Calculated properties

rhombohedral ZnSiCl6 in R-3, neutral vacancy on the zinc sublattice, supercell size: 32 atoms
functional: DFT (r2SCAN)
average nearest-neighbor outward relaxation at the defect site: 0.093 Å
largest host-atom relaxation distance: 0.117 Å

HfTa2NbC4 in I4/mmm, neutral Hf vacancy, 32-atom cell
functional: DFT-PBEsol
average nearest-neighbor outward relaxation at the defect site: 0.003 Å
largest host-atom relaxation distance: 0.086 Å

trigonal GaInN2 in P3m1, neutral vacancy on the nitrogen sublattice (next to 1 Ga and 3 In), supercell size: 36 atoms
functional: DFT (LDA)
average nearest-neighbor outward relaxation at the defect site: -0.090 Å
largest host-atom relaxation distance: 0.173 Å

tetragonal Cs2ClBr in P4/mmm, neutral vacancy on the bromine sublattice, 32-atom simulation cell, +1.2% equibiaxial strain parallel to (001)
functional: DFT-PBEsol
average nearest-neighbor outward relaxation at the defect site: 0.003 Å
largest host-atom relaxation distance: 0.013 Å